Computed values

Sc$_{6}$Sb$_{5}$Te in C2/m, oxygen in an interstitial position ($\mathrm{O_{i}}$) / r2SCAN+rVV10 / binding energy (BE) of one additional O atom 2.64 eV / effective volume of one added oxygen atom 11.3 Å3 / O-induced change in net cell magnetic moment (one atom added) 0.00 μ_B